* GdPd2Si (Pnma): r2SCAN electronic DOS in a window of about ±0.4 eV centered on the Fermi energy 0.397 states/eV per atom, degree of spin polarisation around EF 10.67 %, isotropic shear modulus μ (Hill approximation) 48.29 GPa, isotropic Young's modulus in the Voigt–Reuss–Hill (VRH) scheme 129.1 GPa, maximum atom-resolved spin moment 7.121 μ_B, Hill-averaged Poisson ratio 0.337
* Cs2S3TeY2 (#156), (11-20) slab, 6.2 Å film: HSE06 CBM depth below vacuum 1.72 eV
* Ge2Nb3SiTi3 (#189): HSE06 (remark: doubtful: it includes the strain energy of another functional's geometry) formation energy per atom -0.72 eV per atom
* C11b Cr2Al (I4/mmm), Re substituting for Cr, 1 in 18: PBEsol+DMFT maximum long-time d-shell magnetic moment in the paramagnetic phase 0.294 μ_B, largest instantaneous d-shell magnetic moment 1.961 μ_B
* BaCo2P4 (#139): PBEsol+DMFT maximum long-time d-shell magnetic moment in the paramagnetic phase 0.205 μ_B, largest instantaneous d-shell magnetic moment 1.364 μ_B
* cesium hexabromotungstate(IV) (#225), (111) slab, 12.2 Å film: AM05 electronic DOS in a window of about ±0.2 eV centered on the Fermi energy 1.406 states/eV per atom
* Mn3Ni5Pt2 (#47), (110) slab, 8.4 Å film: HSE03 (remark: doubtful: it includes the strain energy of another functional's geometry) surface energy σ 1.57 J m-2
* CoRuSi2Ti2 (#31), (010) slab, 12.2 Å film: r2SCAN+rVV10 surface energy σ 3.02 J m-2
* AgCuZn2 (#166): MACE-MPA-0 (machine-learned potential) bulk modulus B 93 GPa
* Hg6MgTe7 (#8): r2SCAN unit-cell parameter a 8.045 Å, unit cell dimension b 4.645 Å, c-axis lattice parameter 26.56 Å
* MnPt5 (#65), (010) slab, 11.7 Å film: HSE06 (remark: doubtful) work function Φ 5.45 eV
* PbSr5Te6 (#162): r2SCAN cell volume per atom 37.8 Å³ per atom